DFT results

- Ta2Si (I4/mcm), Zn substituting for Ta, 1 in 16: DFT-r2SCAN DOS within ~0.4 eV of EF 0.513 states/eV per atom
- GePt₇ (Fm3̄m), Pt_Ge⁰ defect, supercell size: 32 atoms: MS1 DOS within ~0.4 eV of EF 1.148 states/eV per atom
- NiRh₂Si₂Y (Imma), V_Y⁰ defect, supercell size: 36 atoms: DFT-PBEsol DOS within ~0.4 eV of EF 0.365 states/eV per atom
- Co₂Ge₄Zr₃ (C2/m): mBEEF DOS within ~0.4 eV of EF 0.585 states/eV per atom